We ran MACE-MPA-0 (machine-learned potential) on Ca4SbSe2Cl (I4/mmm) (on the lattice of Ca4AsSe2Cl) and found that its polycrystalline shear modulus in the Voigt-Reuss-Hill approximation is 31.06 GPa, its modulus of elasticity (Hill average) is 77.72 GPa, its c11 is 136.0 GPa, its c12 is 21.58 GPa, its c13 is 19.05 GPa and its c33 is 87.47 GPa.
We ran EAM (force field) on CoNiPt2 (P-6m2) and found that its polycrystalline shear modulus in the Voigt-Reuss-Hill approximation is 56.37 GPa, its modulus of elasticity (Hill average) is 156.3 GPa, its c11 is 318.0 GPa, its c12 is 213.2 GPa, its c13 is 178.3 GPa and its c33 is 303.8 GPa.
When MnAgCuAl (F-43m) is calculated with MACE-MPA-0 (machine-learned potential), the polycrystalline shear modulus in the Voigt-Reuss-Hill approximation is 30.43 GPa, the modulus of elasticity (Hill average) is 83.58 GPa, the c11 is 120.5 GPa, the c12 is 104.6 GPa, the c44 is 68.03 GPa and the ν_VRH is 0.373.
We ran MACE-MPA-0 (machine-learned potential) on KDyTe2 (R-3m) and found that its polycrystalline shear modulus in the Voigt-Reuss-Hill approximation is 17.06 GPa, its modulus of elasticity (Hill average) is 42.82 GPa, its c11 is 56.64 GPa, its c12 is 15.67 GPa, its c13 is 18.08 GPa and its c33 is 45.76 GPa.